With r2SCAN on HSE06 geometries, we obtain for Ti$_{\mathrm{Hf}}$ in ferroelectric orthorhombic HfO$_2$ (charge +1, spin 1/2, about C1 symmetry, nucleus: Hf with 7 O at 2.02 to 2.22 Å, 3.16 Å from the atom with the most spin) (remark: hardly checked against measurements for such a metal; a lower, rearranged state exists; the electron may be partly the host's own; the isotropic part lacks core polarization) a Hf-177 isotropic HFCC of -5.13 MHz and a dipolar ¹⁷⁷Hf hyperfine coupling constant T (A∥ = a$_{iso}$ + 2T) of 0.22 MHz.

Calculations on the Y$_{\mathrm{Hf}}$-F$_{\mathrm{O}}$ associate in ordered Hf$_{0.5}$Zr$_{0.5}$O$_2$ in No. 7 (polar orthorhombic phase, Hf and Zr in alternate (001) planes, charge -1, spin 1/2, on the O site with 1 Hf and 2 Zr at a mean 2.11 Å, about C1 symmetry, nucleus: Hf with 7 O at 2.06 to 2.23 Å, 3.39 Å from the atom with the most spin) with r2SCAN on HSE06 geometries (remark: hardly checked against measurements for such a metal; this charge is never the stable one; the isotropic part lacks core polarization) yield a Hf-177 isotropic HFCC of 24.4 MHz and a dipolar ¹⁷⁷Hf hyperfine coupling constant T (A∥ = a$_{iso}$ + 2T) of -0.83 MHz.